Relaxed structures from a DFT study of these cases:
- an O vacancy with added Se near the interface of amorphous SiO2 on amorphous InGaZnO4
- an O vacancy near the interface of amorphous SiO2 on amorphous InGaZnO4

They can include metastable forms and reference structures, such as a clean host or a free molecule. Learned potentials proposed many of the starting structures, and made any amorphous part.

A periodic cell (Ga20In20O149SeSi35Zn20), relaxed in r2SCAN:
245
Lattice="11 0 0 0 11 0 0 0 26.3236" pbc="T T T"
Si 9.35 9.991 0.143
O 4.777 10.235 0.115
O 7.651 9.895 0.178
O 6.761 1.833 0.332
O 9.79 0.459 0.501
O 1.54 7.409 0.538
Zn 8.878 2.074 0.615
O 4.665 3.668 0.579
Ga 6.337 0.116 0.73
Zn 0.46 5.692 0.673
O 2.159 2.455 0.753
O 2.145 10.416 0.823
In 5.407 5.737 0.912
O 9.546 5.929 1.016
O 6.632 7.412 1.163
O 10.015 8.921 1.196
In 8.62 7.465 1.92
Zn 3.037 3.798 2.01
Ga 0.912 8.573 1.974
In 1.927 0.937 2.23
O 9.124 3.076 2.225
O 1.118 4.635 2.263
O 6.126 10.756 2.489
Zn 4.658 9.325 2.588
O 4.364 5.294 2.677
O 2.711 8.345 2.846
Ga 10.748 3.491 2.919
O 6.118 2.73 3.139
O 0.03 7.302 3.132
O 0.794 10.16 3.127
O 3.57 10.841 3.31
O 0.543 1.923 3.487
O 3.21 2.454 3.484
Zn 7.98 2.348 3.577
Ga 5.658 4.4 3.736
Zn 3.786 6.919 3.692
O 8.265 8.463 3.678
Zn 7.455 10.172 3.83
O 7.09 5.526 3.933
In 5.09 1.141 3.988
Zn 0.913 5.763 4.041
O 5.239 8.168 4.061
Ga 2.312 9.742 4.151
O 8.678 0.625 4.258
O 10.391 4.394 4.532
In 10.723 0.342 4.695
Zn 6.883 7.372 4.833
In 10.007 7.921 4.854
O 2.669 5.981 4.988
Ga 2.607 2.086 5.205
O 6.24 10.832 5.268
O 1.853 0.408 5.432
O 4.915 4.33 5.42
O 7.47 2.881 5.548
In 8.361 4.868 5.536
O 2.947 8.921 5.662
O 10.962 9.496 5.715
Zn 4.978 9.382 5.832
O 4.304 1.738 5.949
O 8.566 6.889 5.879
O 0.491 6.702 6.035
Zn 10.87 3.295 6.149
In 8.002 0.943 6.397
O 10.191 1.517 6.405
O 1.919 3.443 6.364
Ga 3.398 4.797 6.354
Ga 2.25 7.348 6.414
Ga 5.833 3.269 6.671
O 6.107 8.085 6.713
O 9.691 4.484 7.214
O 8.515 10.01 7.165
In 2.143 10.302 7.271
O 6.864 4.68 7.434
O 3.588 6.327 7.421
Zn 10.29 9.209 7.544
Ga 10.73 6.024 7.567
O 6.217 1.637 7.668
O 4.29 10.162 7.718
Ga 4.469 1.013 7.775
O 4.094 3.691 7.884
Ga 7.282 8.893 7.89
O 1.833 8.283 8.017
Zn 5.499 6.76 8.051
O 2.691 1.231 8.31
Zn 10.404 1.236 8.42
Ga 2.244 3.045 8.41
O 10.016 7.484 8.422
O 0.416 10.557 8.385
Ga 8.143 3.871 8.532
O 8.543 1.994 8.569
O 1.068 5.355 8.722
O 0.471 2.791 9.01
O 7.227 7.363 8.971
In 2.504 6.868 9.411
O 6.898 10.098 9.38
Ga 6.85 1.372 9.54
O 9.138 5.014 9.693
Ga 8.802 6.855 9.689
O 4.571 7.701 9.69
Zn 4.818 3.966 9.763
O 4.958 0.901 9.872
O 6.685 3.357 9.86
In 4.751 9.749 9.883
Ga 10.839 4.223 9.989
Zn 0.882 9.737 10.108
O 2.989 3.206 10.227
O 3.822 5.556 10.63
O 10.27 10.846 10.592
O 2.774 10.238 10.831
In 2.989 1.276 10.887
In 8.427 9.917 10.857
O 1.444 8.063 11.005
O 9.289 7.889 11.131
O 7.76 1.069 11.192
O 9.817 3.07 11.413
O 0.618 5.183 11.378
Ga 4.907 6.839 11.511
Zn 2.514 4.474 11.612
Ga 10.398 1.313 11.706
In 7.698 3.209 11.768
O 1.162 1.75 11.97
O 4.707 8.663 12.121
Se 7.099 5.893 12.157
In 0.06 7.119 12.268
O 5.644 2.858 12.404
O 7.403 9.572 12.629
In 2.636 9.095 12.751
O 3.536 1.295 12.97
Zn 0.063 4.139 12.969
O 9.75 0.264 13.195
Zn 7.748 0.547 13.214
O 4.229 5.998 13.255
Zn 8.259 7.934 13.296
Si 5.011 1.77 13.496
O 2.114 4.502 13.516
O 10.152 8.599 13.529
O 5.856 0.369 13.622
O 10.108 5.76 13.649
O 1.904 7.209 13.57
Ga 5.679 9.443 13.578
O 1.159 10.374 13.73
O 8.123 2.437 13.812
In 1.67 1.582 14.005
In 5.582 4.484 14.044
Si 2.783 5.912 14.038
Si 10.567 10.082 14.005
O 10.774 2.713 14.188
O 3.937 9.459 14.515
O 6.596 8.146 14.584
O 4.923 2.687 14.802
Si 9.309 2.733 14.902
Si 9.653 5.673 15.211
O 8.992 4.222 15.468
O 8.566 6.85 15.496
O 6.222 5.598 15.562
O 3.159 5.851 15.611
O 10.121 10.241 15.554
Si 6.928 7.007 15.705
O 2.056 2.071 15.891
O 9.376 1.701 16.14
Si 3.928 9.824 16.116
O 10.951 5.796 16.161
O 5.236 10.74 16.317
Si 9.306 0.154 16.609
O 2.606 10.617 16.59
O 7.737 10.789 16.645
O 4.32 3.915 17.046
Si 2.385 1.147 17.148
Si 3.438 5.25 17.094
O 4.111 8.545 17.066
O 6.563 7.552 17.18
Si 6.359 0.304 17.316
O 6.223 1.918 17.369
O 1.963 4.964 17.721
Si 0.461 5.57 17.673
Si 4.89 2.686 17.909
Si 5.126 7.625 17.93
O 3.705 1.586 17.989
O 4.297 6.247 18.045
O 9.929 10.884 18.066
O 1.187 1.193 18.223
O 0.494 7.046 18.343
O 10.45 4.603 18.496
O 6.218 10.718 18.824
Si 10.856 0.806 19.018
O 9.953 2.115 19.333
O 5.314 3.232 19.378
O 5.546 8.22 19.382
O 2.523 8.165 19.694
Si 10.257 3.63 19.777
Si 1.082 7.419 19.788
Si 5.711 9.727 19.987
O 0.259 0.042 20.374
O 3.08 4.046 20.444
O 0.063 8.418 20.546
O 4.207 10.062 20.503
O 1.287 6.065 20.637
O 0.606 3.554 20.651
Si 4.667 3.927 20.665
O 9.068 4.177 20.75
O 5.195 5.446 20.875
Si 3.231 8.87 20.984
Si 1.728 4.593 21.11
Si 0.502 9.774 21.332
O 6.644 9.81 21.298
O 3.985 7.705 21.844
O 2.043 9.589 21.812
O 4.974 3.049 21.986
Si 4.96 6.443 22.126
Si 8.806 3.952 22.33
O 6.441 6.956 22.487
O 7.54 2.988 22.556
O 1.888 4.668 22.71
O 10.656 9.957 22.668
Si 6.634 10.357 22.846
O 5.977 0.837 22.893
O 8.859 8.034 22.872
Si 6.076 2.434 22.989
O 10.157 3.408 23.028
O 8.506 5.383 23.104
O 8.195 10.573 23.247
O 4.337 5.543 23.349
Si 7.824 6.87 23.275
Si 9.357 9.481 23.454
Si 2.888 5.029 23.915
O 5.934 9.353 23.878
O 5.743 2.907 24.5
Si 10.589 3.377 24.601
O 2.329 6.329 24.717
O 0.76 2.284 24.824
O 2.954 3.675 24.82
O 7.574 6.916 24.883
O 9.739 9.379 25.011
O 3.044 0.893 25.142
O 2.843 9.045 25.106
O 10.931 4.857 25.216
O 9.154 3.096 25.344
Si 2.264 2.323 25.456
In 8.723 5.21 25.631
Si 2.734 7.53 25.728
In 6.158 8.417 25.668
Si 3.182 10.439 25.916
Si 5.964 3.16 26.08
O 4.287 7.216 26.205
O 6.893 4.5 26.31

A periodic cell (Ga20In20O149SeSi35Zn20, charge +1, net moment 1 μB), relaxed in r2SCAN:
245
Lattice="11 0 0 0 11 0 0 0 26.3236" pbc="T T T"
Si 9.342 10.008 0.143
O 7.644 9.893 0.18
O 4.743 10.217 0.192
O 6.745 1.833 0.333
O 9.772 0.473 0.525
O 1.554 7.41 0.546
Zn 8.861 2.087 0.619
O 4.659 3.674 0.579
Ga 6.334 0.116 0.73
Zn 0.459 5.703 0.674
O 2.153 2.453 0.759
O 2.094 10.383 0.835
In 5.408 5.739 0.885
O 9.54 5.938 1.028
O 6.611 7.434 1.18
O 10.008 8.942 1.21
In 8.604 7.493 1.888
Ga 0.953 8.62 1.937
Zn 3.059 3.796 1.996
In 1.933 0.948 2.232
O 9.125 3.087 2.231
O 1.132 4.641 2.265
Zn 4.682 9.336 2.53
O 6.161 10.767 2.5
O 4.398 5.306 2.673
O 2.799 8.373 2.827
Ga 10.755 3.499 2.909
O 0.1 7.333 3.118
O 0.825 10.158 3.145
O 6.156 2.764 3.152
O 3.607 10.863 3.282
O 0.547 1.932 3.492
O 3.228 2.462 3.476
Zn 8.01 2.343 3.594
Ga 5.679 4.428 3.744
Zn 3.818 6.925 3.67
O 8.271 8.452 3.706
Zn 7.479 10.192 3.838
In 5.11 1.168 3.984
O 7.1 5.586 4.004
Zn 0.955 5.764 4.019
O 5.307 8.149 4.039
Ga 2.365 9.769 4.139
O 8.706 0.624 4.282
O 10.387 4.413 4.518
In 10.754 0.346 4.711
In 10.085 7.928 4.832
Zn 6.912 7.42 4.851
O 2.706 6.004 4.976
Ga 2.63 2.113 5.207
O 6.264 10.849 5.273
O 1.883 0.422 5.422
O 4.936 4.34 5.417
O 7.497 2.892 5.564
In 8.403 4.858 5.563
O 3.012 8.952 5.64
O 10.999 9.497 5.735
O 8.547 6.937 5.848
O 4.321 1.756 5.947
Zn 4.98 9.473 5.898
O 0.522 6.703 6.004
Zn 10.897 3.287 6.109
O 1.935 3.479 6.323
In 8.027 0.954 6.425
O 10.224 1.52 6.416
Ga 3.429 4.822 6.367
Ga 2.315 7.368 6.374
O 6.17 8.126 6.642
Ga 5.832 3.278 6.679
O 9.752 4.498 7.203
O 8.581 10.011 7.186
O 3.742 6.395 7.345
In 2.139 10.343 7.272
O 6.895 4.706 7.428
Ga 10.94 5.909 7.581
Zn 10.343 9.132 7.559
O 6.212 1.643 7.672
O 4.268 10.23 7.722
Ga 4.421 1.104 7.817
O 4.144 3.718 7.88
Ga 7.314 8.929 7.886
Zn 5.632 6.696 7.992
O 1.885 8.279 7.976
O 2.633 1.35 8.31
Zn 10.424 1.218 8.424
Ga 2.168 3.234 8.444
O 10.164 7.363 8.399
O 0.421 10.53 8.401
Ga 8.123 3.846 8.548
O 1.436 5.241 8.512
O 8.544 1.978 8.562
O 7.327 7.352 8.874
O 0.407 2.812 9.054
In 2.643 6.885 9.347
O 6.882 10.091 9.368
Ga 6.834 1.349 9.538
Ga 8.881 6.82 9.627
O 9.124 4.966 9.699
O 4.678 7.707 9.659
Zn 4.815 3.957 9.781
O 4.925 0.917 9.858
O 6.68 3.341 9.86
In 4.735 9.762 9.886
Zn 0.863 9.694 10.122
O 2.978 3.242 10.235
Ga 10.653 4.001 10.208
O 3.857 5.581 10.635
O 10.244 10.794 10.608
In 2.918 1.289 10.83
O 2.752 10.237 10.809
In 8.395 9.873 10.876
O 1.47 8.013 10.964
O 9.318 7.874 11.061
O 7.701 1.02 11.198
O 0.564 5.129 11.349
O 9.704 2.962 11.464
Ga 4.947 6.849 11.521
Zn 2.496 4.533 11.578
Ga 10.364 1.237 11.75
In 7.611 3.162 11.809
O 1.115 1.737 11.951
O 4.692 8.67 12.105
Se 7.116 5.88 12.171
In 0.046 7.113 12.228
O 5.572 2.853 12.391
In 2.626 9.097 12.736
O 7.389 9.528 12.656
O 3.487 1.26 12.929
Zn 0.169 4.197 13.11
O 9.708 0.227 13.226
Zn 7.711 0.511 13.239
O 4.24 6.028 13.267
Zn 8.231 7.904 13.381
Si 4.951 1.745 13.473
O 2.131 4.545 13.497
O 10.126 8.569 13.512
O 5.811 0.352 13.592
O 1.889 7.227 13.554
Ga 5.647 9.427 13.589
O 10.124 5.771 13.657
O 1.121 10.348 13.719
O 8.076 2.402 13.833
In 1.642 1.521 13.993
Si 2.792 5.956 14.039
Si 10.536 10.041 14.022
In 5.532 4.464 14.066
O 10.747 2.684 14.155
O 3.909 9.449 14.514
O 6.535 8.123 14.607
O 4.862 2.656 14.784
Si 9.288 2.711 14.892
Si 9.634 5.671 15.211
O 8.985 4.21 15.441
O 8.528 6.842 15.463
O 6.207 5.562 15.575
O 3.141 5.874 15.613
O 10.092 10.195 15.569
Si 6.887 6.982 15.719
O 2.022 2.06 15.865
O 9.382 1.679 16.126
Si 3.909 9.82 16.118
O 10.916 5.804 16.175
O 5.219 10.737 16.306
Si 9.288 0.138 16.616
O 2.586 10.616 16.579
O 7.715 10.793 16.645
O 4.297 3.922 17.024
Si 2.358 1.149 17.133
Si 3.414 5.257 17.097
O 4.101 8.544 17.069
O 6.543 7.522 17.197
Si 6.334 0.306 17.316
O 6.195 1.921 17.36
O 1.938 4.961 17.711
Si 0.438 5.572 17.685
Si 4.863 2.694 17.898
Si 5.105 7.621 17.945
O 3.676 1.597 17.97
O 4.269 6.246 18.057
O 9.908 10.879 18.075
O 1.158 1.199 18.203
O 0.478 7.046 18.354
O 10.429 4.601 18.503
O 6.19 10.72 18.824
Si 10.839 0.808 19.018
O 9.933 2.115 19.337
O 5.285 3.247 19.363
O 5.529 8.223 19.39
O 2.505 8.154 19.712
Si 10.244 3.627 19.784
Si 1.057 7.42 19.803
Si 5.688 9.732 19.993
O 0.261 0.05 20.371
O 3.07 4.085 20.448
O 4.184 10.061 20.511
O 0.6 3.546 20.648
O 0.041 8.429 20.551
Si 4.657 3.945 20.659
O 1.242 6.068 20.66
O 9.062 4.182 20.762
O 5.206 5.457 20.88
Si 3.212 8.867 20.998
Si 1.708 4.597 21.116
Si 0.487 9.784 21.334
O 6.621 9.813 21.307
O 2.023 9.585 21.827
O 3.974 7.707 21.858
O 4.965 3.061 21.976
Si 4.952 6.446 22.134
Si 8.8 3.956 22.339
O 6.426 6.965 22.524
O 7.531 2.998 22.567
O 1.868 4.655 22.719
O 10.633 9.979 22.664
O 5.961 0.849 22.888
O 8.851 8.038 22.89
Si 6.609 10.368 22.851
Si 6.063 2.445 22.981
O 10.151 3.411 23.037
O 8.502 5.386 23.124
O 4.323 5.535 23.349
Si 7.82 6.873 23.289
O 8.168 10.571 23.269
Si 9.345 9.492 23.458
Si 2.878 5.014 23.914
O 5.89 9.388 23.899
O 5.726 2.913 24.498
Si 10.584 3.371 24.607
O 2.32 6.308 24.73
O 0.749 2.273 24.835
O 2.948 3.659 24.821
O 7.575 6.922 24.903
O 9.742 9.399 25.017
O 2.84 9.037 25.112
O 3.032 0.875 25.176
O 10.927 4.849 25.235
O 9.145 3.095 25.348
Si 2.254 2.313 25.46
In 8.727 5.209 25.632
Si 2.737 7.517 25.72
In 6.154 8.417 25.655
Si 3.157 10.42 25.939
Si 5.955 3.161 26.073
O 4.294 7.211 26.187
O 6.892 4.497 26.312

A periodic cell (Ga20In20O149SeSi35Zn20, charge +5, net moment 1 μB), relaxed in r2SCAN:
245
Lattice="11 0 0 0 11 0 0 0 26.3236" pbc="T T T"
Si 9.35 10.047 0.119
O 7.683 10.043 0.244
O 6.739 1.88 0.346
O 4.623 10.287 0.346
Zn 8.788 2.082 0.351
O 9.924 0.526 0.533
Zn 0.535 5.753 0.452
O 1.667 7.398 0.532
O 4.638 3.65 0.645
Ga 6.255 0.154 0.717
O 1.946 2.397 0.667
O 1.883 10.287 0.727
In 5.45 5.784 0.939
O 9.637 5.95 1.026
O 6.774 7.428 1.111
O 10.068 9.011 1.149
In 0.811 0.847 1.582
Ga 1.015 8.687 1.839
O 9.193 3.161 1.929
Zn 2.972 3.603 1.905
In 8.733 7.534 1.914
O 1.17 4.737 2.123
O 6.172 0.012 2.529
Zn 4.581 9.624 2.563
Ga 10.744 3.693 2.735
O 4.424 5.568 2.716
O 2.715 8.625 2.811
O 0.014 7.498 3.056
O 0.627 10.305 3.137
Zn 8.027 2.421 3.167
O 0.507 2.086 3.253
O 3.578 0.123 3.368
Zn 3.765 7.193 3.642
O 3.51 2.992 3.668
O 6.32 2.992 3.665
Zn 0.957 5.953 3.728
O 8.264 8.644 3.653
Ga 5.537 4.646 3.861
O 7.057 5.758 3.93
Zn 7.461 10.371 3.864
In 5.103 1.336 3.979
O 5.205 8.457 4.149
Ga 2.259 10.086 4.054
O 8.609 0.961 4.286
O 10.4 4.548 4.399
In 10.696 0.737 4.688
In 10.082 8.283 4.749
Zn 6.881 7.574 4.783
O 2.488 6.312 4.871
Ga 2.65 2.313 5.117
In 8.491 5.086 5.25
O 6.276 0.07 5.326
O 1.763 0.744 5.431
O 4.901 4.809 5.613
O 2.661 9.197 5.635
O 10.671 9.935 5.783
O 8.72 7.09 5.875
Zn 5.044 9.502 5.862
O 4.314 1.966 6.022
Ga 3.164 5.13 6.14
O 0.309 7.108 6.108
Zn 10.952 3.674 6.196
O 1.964 3.668 6.326
In 7.871 1.288 6.394
O 10.085 1.92 6.386
O 7.338 3.588 6.392
Ga 2.008 7.679 6.455
Ga 5.452 3.383 6.721
O 6.198 8.07 6.793
O 9.596 4.818 7.127
In 2.03 10.562 7.242
O 3.232 6.52 7.388
Ga 10.124 6.635 7.428
Zn 10.036 10.188 7.548
O 8.19 10.419 7.458
O 4.268 10.158 7.587
O 6.151 1.817 7.735
Ga 4.533 0.953 7.78
Zn 5.241 6.732 7.892
Ga 7.503 8.779 7.868
O 4.141 3.969 8.009
Ga 8.13 4.036 8.196
O 1.638 8.653 8.151
O 2.768 1.337 8.293
Zn 10.404 1.784 8.407
Ga 2.445 3.149 8.425
O 6.799 5.545 8.434
O 0.371 0.076 8.509
O 8.926 7.652 8.535
O 8.485 2.209 8.573
O 0.615 3.293 8.811
O 0.471 6.185 8.783
In 2.351 7.043 9.411
Ga 6.803 1.621 9.53
O 4.486 7.642 9.544
Ga 7.981 6.418 9.604
O 5.022 0.74 9.746
Ga 10.869 4.729 9.712
O 9.016 4.85 9.728
O 6.916 9.021 9.652
In 4.803 9.661 9.796
Zn 4.844 4.138 9.903
Zn 0.842 9.629 9.949
O 3.078 3.126 10.296
O 6.525 3.317 10.306
O 2.725 10.101 10.549
In 2.964 1.132 10.725
O 3.636 5.625 10.653
O 10.214 10.393 10.817
O 7.498 0.766 11.035
In 8.238 9.827 11.042
O 1.389 8.01 11.117
O 6.67 6.38 11.15
O 0.649 4.966 11.42
Ga 4.782 6.943 11.377
O 9.048 6.925 11.428
O 9.623 2.58 11.516
Zn 2.541 4.351 11.684
Ga 10.483 0.958 11.806
O 1.233 1.551 12.026
O 4.824 8.798 11.957
In 7.575 2.635 12.055
Se 7.889 6.135 12.41
In 0.29 6.871 12.473
O 3.672 0.529 12.637
Zn 10.704 3.759 12.618
In 2.752 9.23 12.646
O 5.631 2.572 12.962
O 7.627 9.355 12.991
O 4.623 6.468 13.18
O 9.866 0.084 13.39
Si 4.858 1.21 13.511
O 2.988 4.497 13.565
O 10.022 5.488 13.597
O 2.094 7.133 13.592
O 10.342 8.414 13.561
Ga 5.729 9.134 13.619
O 5.954 0.06 13.806
Zn 7.88 0.207 13.949
O 1.302 10.255 13.859
Si 3.266 6.092 13.976
In 1.819 1.457 14.109
O 8.244 2.125 14.052
Si 10.745 9.894 14.097
O 10.932 2.685 14.169
Zn 8.561 8.291 14.399
O 4.021 9.212 14.53
In 4.867 3.824 14.614
O 3.993 1.904 14.716
O 6.441 5.103 14.811
O 6.596 7.885 14.775
Si 9.539 2.519 14.997
Si 9.713 5.402 15.216
O 8.538 6.534 15.475
O 9.138 3.965 15.616
O 3.619 5.881 15.58
Si 6.844 6.46 15.56
O 10.046 9.837 15.597
O 1.611 1.637 16.086
O 0.021 5.758 16.05
Si 4.041 9.568 16.144
O 9.75 1.427 16.152
O 5.315 10.527 16.355
O 7.806 10.797 16.442
O 2.728 10.336 16.65
Si 9.422 10.941 16.659
O 4.43 3.817 16.828
O 4.337 8.264 17.025
Si 3.508 5.193 17.075
O 6.444 6.636 17.094
Si 2.329 0.814 17.248
Si 6.432 0.19 17.276
O 6.182 1.804 17.268
O 2.004 4.822 17.46
Si 0.516 5.481 17.576
O 3.648 1.528 17.893
Si 4.864 2.559 17.869
Si 5.232 7.302 17.959
O 9.913 10.65 18.139
O 4.222 6.049 18.228
O 0.58 6.938 18.255
O 10.522 4.496 18.369
O 1.321 0.641 18.486
O 6.477 10.605 18.775
Si 10.845 0.6 19.107
O 10.064 2.012 19.131
O 5.878 8.061 19.23
O 5.241 3.222 19.275
O 2.569 8.031 19.584
Si 10.309 3.515 19.652
Si 1.11 7.341 19.724
Si 5.879 9.575 19.888
O 4.322 9.886 20.193
O 3.094 4.095 20.428
O 0.127 8.391 20.453
O 0.639 3.47 20.559
Si 4.675 3.91 20.628
O 9.064 4.022 20.567
O 1.228 6.003 20.608
O 10.986 10.998 20.582
Si 3.292 8.809 20.814
O 5.304 5.391 20.852
Si 1.702 4.544 21.086
Si 0.551 9.692 21.338
O 6.654 9.71 21.289
O 2.151 9.633 21.604
O 4.03 7.67 21.725
O 4.963 2.987 21.919
Si 4.982 6.407 22.075
Si 8.796 3.942 22.16
O 7.52 3.025 22.501
O 6.403 6.984 22.551
O 1.838 4.605 22.697
O 6.059 0.829 22.837
O 8.537 5.408 22.838
O 8.851 8.048 22.831
O 10.878 9.695 22.788
Si 6.756 10.373 22.788
Si 6.084 2.428 22.938
O 10.157 3.421 22.87
O 8.352 10.614 23.035
Si 7.865 6.835 23.178
O 4.303 5.495 23.262
Si 9.424 9.464 23.386
Si 2.879 4.982 23.862
O 6.12 9.472 23.966
Si 10.559 3.403 24.432
O 5.715 2.881 24.473
O 0.698 2.275 24.701
O 2.366 6.268 24.73
O 2.947 3.63 24.796
O 7.685 6.831 24.813
O 9.657 9.467 24.988
O 10.889 4.86 25.119
O 2.918 9.02 25.089
O 2.953 0.843 25.167
O 9.103 3.122 25.16
Si 2.187 2.3 25.363
In 6.324 8.339 25.598
In 8.732 5.199 25.672
Si 2.837 7.495 25.682
Si 3.096 10.403 25.943
Si 5.902 3.187 26.044
O 4.407 7.206 26.119
O 6.85 4.51 26.298

A periodic cell (Ga20In20O149SeSi35Zn20, charge +6), relaxed in r2SCAN:
245
Lattice="11 0 0 0 11 0 0 0 26.3236" pbc="T T T"
Si 9.352 10.05 0.116
O 7.683 10.043 0.232
O 4.639 10.267 0.325
O 6.743 1.883 0.36
Zn 8.791 2.089 0.363
O 9.922 0.528 0.541
Zn 0.531 5.753 0.453
O 1.664 7.397 0.531
O 4.644 3.655 0.646
Ga 6.259 0.155 0.713
O 1.954 2.391 0.662
O 1.899 10.28 0.728
In 5.447 5.782 0.932
O 9.628 5.958 1
O 6.745 7.445 1.125
O 10.064 9.01 1.146
In 0.817 0.842 1.571
Ga 1.019 8.686 1.832
O 9.19 3.171 1.938
Zn 2.975 3.598 1.897
In 8.714 7.535 1.891
O 1.171 4.73 2.12
O 6.159 10.988 2.525
Zn 4.586 9.607 2.556
Ga 10.75 3.685 2.738
O 4.423 5.561 2.718
O 2.736 8.62 2.812
O 0.032 7.494 3.051
O 0.636 10.293 3.129
O 0.502 2.071 3.248
Zn 8.031 2.423 3.175
O 3.589 0.099 3.363
Zn 3.769 7.179 3.647
O 8.266 8.645 3.639
O 3.501 2.951 3.652
O 6.32 2.987 3.663
Zn 0.963 5.943 3.727
Ga 5.549 4.647 3.856
O 7.064 5.758 3.924
Zn 7.457 10.365 3.865
In 5.104 1.332 3.977
Ga 2.256 10.082 4.061
O 5.222 8.441 4.159
O 8.599 0.956 4.293
O 10.409 4.543 4.4
In 10.694 0.732 4.684
In 10.084 8.279 4.733
Zn 6.905 7.571 4.794
O 2.487 6.309 4.881
Ga 2.651 2.306 5.123
In 8.499 5.081 5.243
O 6.264 0.051 5.321
O 1.774 0.723 5.419
O 4.9 4.797 5.602
O 2.691 9.184 5.632
O 8.696 7.099 5.847
O 10.689 9.926 5.77
Zn 5.024 9.49 5.867
O 4.317 1.958 6.018
O 0.297 7.11 6.107
Zn 10.953 3.67 6.205
Ga 3.171 5.124 6.152
O 1.965 3.66 6.322
In 7.875 1.287 6.403
O 10.092 1.911 6.385
O 7.342 3.588 6.389
Ga 2.007 7.67 6.45
Ga 5.455 3.378 6.715
O 6.195 8.069 6.79
O 9.595 4.827 7.118
In 2.035 10.553 7.244
O 3.235 6.519 7.391
O 8.2 10.407 7.436
Ga 10.144 6.628 7.45
Zn 10.044 10.173 7.533
O 4.277 10.153 7.585
O 6.154 1.815 7.733
Ga 4.537 0.95 7.783
Zn 5.242 6.73 7.903
Ga 7.506 8.777 7.867
O 4.138 3.967 7.999
O 1.633 8.647 8.141
Ga 8.131 4.039 8.193
O 2.767 1.331 8.285
Zn 10.401 1.774 8.411
Ga 2.443 3.144 8.422
O 6.803 5.55 8.439
O 0.369 0.066 8.507
O 8.929 7.646 8.525
O 8.485 2.209 8.568
O 0.612 3.287 8.801
O 0.483 6.173 8.787
In 2.355 7.046 9.413
Ga 6.801 1.628 9.535
O 4.489 7.642 9.547
Ga 7.989 6.418 9.613
O 6.921 9.023 9.649
O 5.02 0.739 9.742
Ga 10.874 4.718 9.719
O 9.023 4.847 9.718
In 4.808 9.66 9.811
Zn 4.84 4.139 9.9
Zn 0.834 9.633 9.955
O 3.074 3.124 10.288
O 6.519 3.321 10.307
O 2.722 10.097 10.544
O 3.632 5.624 10.649
In 2.957 1.129 10.719
O 10.207 10.402 10.813
O 7.492 0.777 11.041
In 8.231 9.839 11.047
O 1.377 8.014 11.113
O 6.669 6.381 11.158
O 0.647 4.964 11.425
Ga 4.779 6.937 11.383
O 9.048 6.907 11.42
O 9.614 2.586 11.522
Zn 2.539 4.348 11.682
Ga 10.469 0.961 11.815
O 1.223 1.548 12.013
O 4.814 8.796 11.958
In 7.568 2.647 12.069
Se 7.888 6.123 12.418
In 0.283 6.871 12.472
O 3.661 0.533 12.634
Zn 10.693 3.766 12.625
In 2.741 9.226 12.648
O 5.622 2.575 12.972
O 7.612 9.358 12.988
O 4.613 6.464 13.182
O 9.853 0.077 13.395
Si 4.85 1.208 13.509
O 2.975 4.494 13.563
O 10.012 5.491 13.601
O 2.087 7.135 13.587
O 10.337 8.414 13.568
Ga 5.717 9.135 13.619
O 5.946 0.06 13.804
O 1.294 10.263 13.857
Zn 7.87 0.204 13.981
Si 3.254 6.089 13.976
In 1.816 1.456 14.086
O 8.245 2.12 14.065
Si 10.739 9.894 14.109
O 10.935 2.678 14.164
Zn 8.543 8.249 14.344
O 4.009 9.219 14.53
In 4.854 3.826 14.619
O 3.978 1.9 14.714
O 6.435 5.093 14.81
O 6.581 7.873 14.762
Si 9.543 2.518 15.002
Si 9.706 5.406 15.224
O 8.524 6.53 15.478
O 9.146 3.962 15.622
O 3.608 5.875 15.579
Si 6.832 6.453 15.559
O 10.08 9.848 15.619
O 1.659 1.688 16.079
O 0.013 5.773 16.055
Si 4.034 9.575 16.144
O 9.782 1.432 16.16
O 5.317 10.525 16.351
O 7.811 10.818 16.415
O 2.726 10.36 16.648
Si 9.428 10.946 16.662
O 4.422 3.815 16.832
O 4.315 8.27 17.026
Si 3.494 5.191 17.077
O 6.421 6.639 17.088
Si 6.437 0.194 17.264
Si 2.342 0.835 17.251
O 6.179 1.807 17.261
O 1.991 4.815 17.459
Si 0.511 5.492 17.58
O 3.652 1.534 17.917
Si 4.872 2.567 17.875
Si 5.213 7.305 17.956
O 4.204 6.052 18.228
O 9.88 10.671 18.159
O 0.598 6.948 18.256
O 1.276 0.698 18.44
O 10.507 4.517 18.375
O 6.491 10.604 18.759
Si 10.817 0.63 19.109
O 10.031 2.037 19.159
O 5.868 8.066 19.222
O 5.256 3.227 19.279
O 2.586 8.05 19.588
Si 10.293 3.545 19.664
Si 1.129 7.353 19.724
Si 5.887 9.58 19.875
O 4.337 9.904 20.201
O 3.094 4.081 20.418
O 0.144 8.405 20.45
O 0.026 0.019 20.57
O 0.63 3.49 20.56
Si 4.675 3.912 20.628
O 9.059 4.067 20.59
O 1.255 6.017 20.611
Si 3.308 8.823 20.822
O 5.292 5.398 20.851
Si 1.71 4.549 21.082
Si 0.568 9.705 21.333
O 6.673 9.712 21.274
O 2.165 9.645 21.613
O 4.042 7.685 21.735
O 4.963 2.995 21.924
Si 4.985 6.413 22.078
Si 8.794 3.952 22.18
O 7.52 3.03 22.509
O 6.417 6.98 22.54
O 1.848 4.602 22.693
O 6.06 0.829 22.824
O 8.866 8.045 22.837
O 10.877 9.719 22.773
Si 6.758 10.376 22.77
Si 6.083 2.429 22.938
O 10.159 3.414 22.873
O 8.541 5.401 22.91
O 8.351 10.613 23.039
Si 7.865 6.847 23.195
O 4.309 5.505 23.27
Si 9.431 9.467 23.384
Si 2.885 4.979 23.861
O 6.121 9.464 23.944
Si 10.57 3.391 24.431
O 5.718 2.867 24.478
O 0.708 2.265 24.697
O 2.358 6.259 24.732
O 2.956 3.626 24.794
O 7.671 6.863 24.828
O 9.673 9.482 24.984
O 10.896 4.851 25.117
O 2.915 9.013 25.079
O 2.964 0.837 25.164
O 9.116 3.119 25.167
Si 2.199 2.293 25.358
In 8.728 5.205 25.639
In 6.292 8.353 25.604
Si 2.83 7.489 25.676
Si 3.102 10.395 25.932
Si 5.908 3.187 26.045
O 4.399 7.203 26.115
O 6.854 4.513 26.287
